Computed values

mTASK gives monoclinic Mg₃Al₂P₄ (C2/c) (at 6 GPa) a 50th-percentile optical transition energy of 6.282 eV.
PBEsol predicts that CoAg3Cu2 (C2/m) (spins 120° spiral) has a maximum spin magnetic moment on a single atom of 1.470 μB and an electronic DOS in a window of about ±0.4 eV centered on the Fermi energy of 0.782 states/eV per atom.
GFN1-xTB (tight binding) predicts that monoclinic B₆P₅As (Cm) (sheared by +3.38% between the [001] and [010] axes) has a CBM effective mass of 0.49 mₑ.
PET-OMAD-S (machine-learned potential) gives tetragonal ScAuCd (P4/mmm) a bulk modulus B_0 of 94 GPa.
PET-OMat-S+D3(BJ) (machine-learned potential) gives trigonal ZrTi₂Pt₃Si₃ (P3m1) an average volume per atom of 17.2 Å³ per atom.
r2SCAN+rVV10 gives tetragonal CoNi₄ (I4/mmm) (cell parameters taken from RhNi₄) a magnetic moment of 0.97 μB per atom.
r2SCAN predicts that rhombohedral BaSrNi₆ (R3̄m) has an average volume per atom of 18.6 Å³ per atom.
AM05 predicts that rhombohedral MnAl₂TiO₆ (R3) (under biaxial strain of -1% in the (0001) plane) (remark: not the ground state) has a maximum spin magnetic moment on a single atom of 4.418 μB.
EAM (force field) gives Pt2AuAl (P4/mmm) (remark: doubtful: it relaxed to a cell whose proportions differ from the given one's by over 8%) a C44 of 56.36 GPa, a polycrystalline Poisson's ratio ν (Hill average) of 0.399, a longitudinal wave velocity of the polycrystalline aggregate of 4.028 km/s, a v_t (polycrystal) of 1.649 km/s and an elastic Debye temperature θ_D of 222.5 K.
HSE06 predicts that LaTlSeTe (R3m) has a computed E_g of 1.89 eV.
rev-vdW-DF2 gives triclinic CuS₂C₂O₆F₆ (P1̄) (uniaxially strained by -1.5% along [010], zero transverse strain) a maximum spin magnetic moment on a single atom of 0.659 μB, an energy relative to the unstrained structure of 0.825 meV per atom and an applied uniaxial stress (σ > 0 for tension) of -0.573 GPa.
r2SCAN gives hexagonal HfW₂AlC₂ (P6₃/mmc) a formation energy of -0.44 eV per atom.